When the decomposition of surface-bound CH3CH2CH3 to surface-bound CH3CH2CH2 and hydrogen adatom on Ru(10-15) is calculated with rev-vdW-DF2, the C–H distance in the transition state, breaking bond is 1.53 Å, the imaginary frequency of the transition state (magnitude, rigid slab) is 834 cm⁻¹, the q_Bader(ads) at the TS is -0.11 e and the zero-point energy contribution to the forward activation barrier is -0.17 eV. We ran rev-vdW-DF2 on the decomposition of surface-bound CH3N(CH2)CH3 to surface-bound CH3N(CH)CH3 and hydrogen adatom on Rh(111) and found that its C–H distance in the transition state, breaking bond is 1.56 Å, its imaginary frequency of the transition state (magnitude, rigid slab) is 819 cm⁻¹, its q_Bader(ads) at the TS is -0.06 e and its zero-point energy contribution to the forward activation barrier is -0.16 eV. When the surface reaction cyclo[C(CH3)CH2CH2CH2CHCH](ads) → cyclo[C(CH3)CH2CH2CHCHCH](ads) + H(ads) on Mo(110) is calculated with rev-vdW-DF2, the C–H distance in the transition state, breaking bond is 1.49 Å, the imaginary frequency of the transition state (magnitude, rigid slab) is 899 cm⁻¹, the q_Bader(ads) at the TS is -0.92 e and the zero-point energy contribution to the forward activation barrier is -0.14 eV. We ran rev-vdW-DF2 on the reaction CH2CHCH(CH2)O* → CH2CH(O)CHCH* + H* on Ir(111) and found that its C–H distance in the transition state, breaking bond is 1.53 Å, its imaginary frequency of the transition state (magnitude, rigid slab) is 774 cm⁻¹, its q_Bader(ads) at the TS is -0.63 e and its zero-point energy contribution to the forward activation barrier is -0.15 eV. When the decomposition of surface-bound CHCCHO to surface-bound CHCCO and hydrogen adatom on Cu(111) is calculated with rev-vdW-DF2, the C–H distance in the transition state, breaking bond is 1.75 Å, the imaginary frequency of the transition state (magnitude, rigid slab) is 763 cm⁻¹, the q_Bader(ads) at the TS is -0.73 e and the zero-point energy contribution to the forward activation barrier is -0.18 eV.